Formula; Symmetry; Case; Method; Remark; Result; experiment
Hg2SeS; P-4m2; -; AM05; -; highest Gamma-point phonon wavenumber of the calculated cell 247.5 cm-1; -
Nb5Sb4; I4/m, #87; -; PBE; -; "length of lattice vector a 10.41 Å; c 3.579 Å; ρ_calc 8.152 g/cm3; average nearest-neighbor distance ⟨d_NN⟩ 2.832 Å; minimum atomic pair distance r_min 2.816 Å"; a = 10.314, c = 3.557 Å (Ti5Te4 type), density = 8.17 g/cm³
Th3Al2; P4/mbm; Y substituting for Th (14-fold site), 1 in 18; r2SCAN; doubtful: the cells may differ in a second way, such as a distortion that only some of them made, so their differences needn't come from the stated change; DOS within ~0.4 eV of E_F 1.133 states/eV per atom; -
TaW(100) surface; Cmmm, #65; d_slab = 4.8 Å; r2SCAN; -; surface energy 3.64 J/m^2; -
rhombohedral graphite (carbon); -; neutral vacancy, calculated in a cell of 32 atoms; SCC-DFTB+LJ (tight binding); doubtful: the moment doesn't fit the electron count, so bands are partly filled on this k-mesh; "total magnetic moment per cell 1.779 Bohr magnetons; maximum site-projected spin moment 0.419 Bohr magnetons"; -
Sc3NSe3; P-62m, #189; neutral scandium on the selenium site, calculated in a cell of 28 atoms; LDA; -; DOS within ~0.4 eV of E_F 0.449 states/eV per atom; -
2H-Si0.5Ge0.5(10-10) surface; -; H-passivated thin film, t = 6.8 Å; r2SCAN; -; surface energy referenced to the bulk and molecular H2 0.214 J/m^2; -
Au; -; (311) film, about 12 Å thick, with Fe for the outermost Au; PBEsol; -; work function φ 4.44 eV; -
HfRh3; Pm-3m; neutral Rh vacancy, 32-atom cell; r2SCAN; -; "average outward breathing displacement of the defect's nearest neighbours -0.013 Å; largest host-atom relaxation distance 0.043 Å"; -
Li2TaSbO6(11-20) surface; R-3, #148; d_slab = 10.4 Å; PW91; -; ionization energy 7.18 eV; -
GeSi2N4; I-42d; B substituting for Si, 1 in 8; PBEsol; -; ΔE_sub 2.50 eV; -
ordered Sr0.25Ca0.75Pb3; Im-3m, #229; -; PBE; -; mean atomic volume 31.0 Å3/atom; -
AlBN2(11-20) surface; R3m, #160; d_slab = 8.6 Å; HSE06@PBE; -; calculated band gap 3.82 eV; -
TaW2MoN4; P3m1, #156; neutral nitrogen vacancy (next to 3 Mo and 1 W), 32-atom host supercell, chemical potentials taken from the elemental phases; PBEsol; -; energy of formation 1.41 eV; -
LaYNb2O8; C2, #5; neutral niobium vacancy (site 2 of 2), 24-atom host supercell, chemical potentials taken from the elemental phases; SevenNet-0 (machine-learned potential); -; energy of formation 12.41 eV; -
GaAl2N2As; P21, #4; -; MACE-MPA-0 (machine-learned potential); without LO-TO splitting; highest-frequency Γ mode without LO–TO splitting 576 cm-1; -